First-principles data

At the LC-ωPBE level, Si dangling bond back-bonded to two Si and one O near the HfSiO4/Si(001) interface (0.7 Å into the Si from interface 1, the upper (001) face of Si against HfSiO4, total charge 0, reaction: Si• + H2 → Si-H + H) (remark: one path at one site in one model; the same calculation in HSE06 missed its lab check) shows a reaction energy referenced to isolated reactants, with the products fully separated of 0.86 eV.